First-principles data

- Co monomer on Mo(110) with a quarter of the first-layer atoms replaced by Ge: r2SCAN+rVV10 (remark: the added element's arrangement is assumed) shortest interatomic distance to Ge at the equilibrium adsorption site (lowest in energy) 2.35 angstrom, adatom z coordinate at its ground-state site, with the clean surface's topmost atom at z = 0 1.37 angstrom, Bader charge in the most favourable adsorption site -0.19 e, unsigned Hirshfeld spin moment of the adatom in its ground-state adsorption site 1.88 Bohr magnetons